We ran rev-vdW-DF2 on cleavage of hydrogen from surface-bound Si3H8, with SiH3SiH2SiH2 and H both staying adsorbed, on CoSi2(111) terminated by silicon (remark: this method missed its lab check; the saddle is mainly another motion than the bond's breaking) and found that its energy of the transition state relative to the gas-phase reactant is -0.20 eV. We ran RPBE//rev-vdW-DF2 on SiCl2(CH3)2* → SiCl(CH3)2* + Cl* on Ru(0001) and found that its energy of the transition state relative to the gas-phase reactant is 1.20 eV. When the decomposition of surface-bound CH3CH(CH3)OH to surface-bound CH3CH(CH2)OH and H on Rh(111) with 9.9 coadsorbed CO per nm² (supercell area of 1.01 nm²) is calculated with r2SCAN+rVV10//rev-vdW-DF2 (remark: the same calculation in rev-vdW-DF2 missed its lab check on clean surfaces' barriers; any barrier to entering the layer is left out; the slab's lower magnetic state isn't used), the energy of the transition state relative to the gas-phase reactant is -0.29 eV. When IrH(CO)4* → Ir(CO)4* + H* on Ir(111) is calculated with optB88-vdW//rev-vdW-DF2 (remark: the same calculation in rev-vdW-DF2 missed its lab check; it probably has a faster way to split; only an estimate, as no saddle converged; a reactant or product has no intact minimum), the energy of the transition state relative to the gas-phase reactant is -3.12 eV.